1. monoclinic CHf4O2Zr2 (C2/m, #12): r²SCAN density of states within about 0.4 eV of the Fermi level 0.662 states/eV per atom, shear modulus (Hill average) 79.17 GPa, Young's modulus (Hill average) 206.4 GPa, energy of mixing from Zr6CO2 and Hf6CO2 in the P-31m structure -0.883 meV/atom, Poisson's ratio (Hill average) 0.304, longitudinal speed of sound in a polycrystal 5.056 km/s
2. tetragonal GeNi9V2 (P4/mmm, #123): GGA-PBEsol density of states within about 0.4 eV of the Fermi level 1.079 states/eV per atom, spin polarisation near the Fermi level 10.44 %, largest spin moment on one atom 0.221 μB
3. trigonal MnPRh (P31m, #157): GGA-PBEsol density of states within about 0.4 eV of the Fermi level 0.535 states/eV per atom, spin polarisation near the Fermi level -45.20 %, largest spin moment on one atom 3.085 μB
4. tetragonal Al2NiO4 (I4_1/amd, #141), Hf_Ni, 1/4 substitution: HISS (remark: doubtful: the cell isn't fully relaxed) density of states within about 0.4 eV of the Fermi level 0.000 states/eV per atom, net spin moment of the cell 4 μB, largest spin moment on one atom 1.725 μB
5. Ca2IrAgC (P4/mmm): DFT-LDA density of states within about 0.4 eV of the Fermi level 0.373 states/eV per atom
6. triclinic BiGeTe3 (P-1, #2): SOGGA density of states within about 0.4 eV of the Fermi level 0.564 states/eV per atom
7. rhombohedral Rh2Sn4Zn (R-3m, #166): r²SCAN density of states within about 0.4 eV of the Fermi level 0.408 states/eV per atom
8. tetragonal Al4Au4Ba3 (I-42m, #121), neutral Al_i, simulation box of 33 atoms: r²SCAN density of states within about 0.4 eV of the Fermi level 0.490 states/eV per atom
9. Hf6IrSb2 (P31m), neutral Hf vacancy (13-fold site), 27-atom cell: HSE density of states within about 0.4 eV of the Fermi level 0.563 states/eV per atom
10. tetragonal BaCoLaMg2 (P4/mmm, #123): r²SCAN+SOC density of states within about 0.4 eV of the Fermi level 0.680 states/eV per atom
11. tetragonal Ir2Pt (I4/mmm, #139), Pd_Pt, 1/9 substitution: r²SCAN+rVV10 density of states within about 0.4 eV of the Fermi level 1.141 states/eV per atom
12. monoclinic Si7Sn (P2_1/m, #11), neutral V_Si (site 6 of 7), simulation box of 32 atoms: HSE density of states within about 0.4 eV of the Fermi level 0.116 states/eV per atom
13. hexagonal C2GePTi4 (P-6m2, #187): optB86b-vdW density of states within about 0.4 eV of the Fermi level 0.420 states/eV per atom
14. beta-B2Mo (R-3m, #166), S_B (site 2 of 2), 1/16 substitution: OFR2 density of states within about 0.4 eV of the Fermi level 0.292 states/eV per atom
15. hexagonal InNi6Sb (P-6m2, #187), neutral H_i, simulation box of 24 atoms: HSEsol density of states within about 0.4 eV of the Fermi level 0.396 states/eV per atom
16. tetragonal Al3CoNi3Pt (P4mm, #99), neutral V_Al (site 1 of 3), simulation box of 32 atoms: GGA-PBEsol density of states within about 0.4 eV of the Fermi level 0.715 states/eV per atom
17. L10 AuCu (P4/mmm), Li substituting for Au, 1 in 16: HSE density of states within about 0.4 eV of the Fermi level 0.235 states/eV per atom
18. trigonal HfMo2V8W (P3m1, #156): GGA-PBEsol density of states within about 0.4 eV of the Fermi level 0.784 states/eV per atom, energy of mixing from HfV8W3 and HfV8Mo3 in the P3m1 structure -0.983 meV/atom
19. FePt2Ni (P4/mmm): r²SCAN density of states within about 0.4 eV of the Fermi level 0.647 states/eV per atom, spin polarisation near the Fermi level -56.83 %, largest spin moment on one atom 3.417 μB
20. tetragonal Ge3Sn2 (I4_1, #80), neutral Ge_i, simulation box of 30 atoms: r²SCAN density of states within about 0.4 eV of the Fermi level 0.156 states/eV per atom
21. rhombohedral IrLiO6Pb2 (R3, #146), Mg_Li, 1/4 substitution: WC density of states within about 0.4 eV of the Fermi level 0.387 states/eV per atom
22. tetragonal Ge3Ta4V (I4/mcm, #140): r²SCAN+SOC density of states within about 0.4 eV of the Fermi level 0.477 states/eV per atom
23. In4SiGeS2Te4 (Amm2): GGA-PBEsol density of states within about 0.4 eV of the Fermi level 0.398 states/eV per atom
24. rhombohedral AgCo3Pd2Sb6 (R-3, #148): DFT-LDA density of states within about 0.4 eV of the Fermi level 0.666 states/eV per atom
25. orthorhombic AlGa5Hf2 (Cmmm, #65): HSE density of states within about 0.4 eV of the Fermi level 0.229 states/eV per atom
26. tetragonal Ba2O6ReSr (I4/m, #87): GGA-PBEsol density of states within about 0.4 eV of the Fermi level 0.478 states/eV per atom, spin polarisation near the Fermi level 19.06 %, largest spin moment on one atom 0.216 μB
27. orthorhombic CrNi5 (Amm2, #38): r²SCAN density of states within about 0.4 eV of the Fermi level 1.264 states/eV per atom, spin polarisation near the Fermi level -21.46 %, largest spin moment on one atom 1.627 μB
28. L12 Co3Ti: MVS (remark: doubtful) density of states within about 0.4 eV of the Fermi level 0.865 states/eV per atom, spin polarisation near the Fermi level -92.21 %, largest spin moment on one atom 1.236 μB
29. B2 AlRu (Pm-3m, #221): DFT-LDA density of states within about 0.4 eV of the Fermi level 0.740 states/eV per atom
30. monoclinic GeSe4Sn2 (C2/m, #12): GGA-PBEsol density of states within about 0.4 eV of the Fermi level 0.348 states/eV per atom, shear modulus (Hill average) 16.19 GPa, Young's modulus (Hill average) 43.56 GPa, highest zone-centre vibration of the computed cell 201.2 cm⁻¹, Poisson's ratio (Hill average) 0.346, longitudinal speed of sound in a polycrystal 3.422 km/s
31. AuLi4 (I4/m): r²SCAN+SOC density of states within about 0.4 eV of the Fermi level 0.318 states/eV per atom
32. PuPt2 (Fd-3m): r²SCAN density of states within about 0.4 eV of the Fermi level 1.574 states/eV per atom, spin polarisation near the Fermi level 71.69 %, largest spin moment on one atom 5.272 μB